First-principles data

La3AgIn2 (space group P4/mmm) was studied in r²SCAN, where its elastic constant (C11) equals 65.0 GPa, its elastic constant (C12) equals 37.2 GPa, its elastic constant (C13) equals 46.1 GPa, its elastic constant (C33) equals 75.5 GPa, its elastic constant (C44) equals 31.5 GPa and its elastic constant (C66) equals 33.2 GPa. CaMn8S16 (space group P-3m1) was studied in HSE, where its calculated gap of one spin equals 2.06 eV. Within r²SCAN, SrAl2Ge2O8 (space group C2/c) is found to have a distance to the next valence band of 0.00 eV. Within r²SCAN, Ca3Au4In7 (space group C2/m) is found to have a nearest neighbours (Au–In) of 2.72 Å and a nearest neighbours (Ca–Au) of 3.23 Å. Rh3GeBi2 (space group Cmc21) was studied in r²SCAN, where its field gradient Vzz (Ge) equals -6.71 ×10²¹ V/m², its field gradient's asymmetry (Ge) equals 0.58, its quadrupole coupling size (Ge) equals 31.8 MHz, its highest NQR line (Ge) equals 5.15 MHz, its field gradient Vzz (Bi) equals 45.6 ×10²¹ V/m² and its field gradient's asymmetry (Bi) equals 0.64. Within r²SCAN, SrBiO3 (space group R-3c) is found to have a field gradient Vzz (Sr) of 8.14 ×10²¹ V/m², a field gradient's asymmetry (Sr) of 0.00, a quadrupole coupling size (Sr) of 60.0 MHz, a highest NQR line (Sr) of 10.0 MHz, a field gradient Vzz (Bi) of 3.29 ×10²¹ V/m² and a field gradient's asymmetry (Bi) of 0.00. Within r²SCAN, SrMg6Cu6 (space group Immm) is found to have a states at the Fermi level per eV per atom of its element (Sr 4d) of 1.18 and a states at the Fermi level per eV per atom of its element (Cu 3d) of 0.085. Within r²SCAN+rVV10, Bi4Sb2S9 (space group C2/c) is found to have a mean electron mass of 0.32 m_e.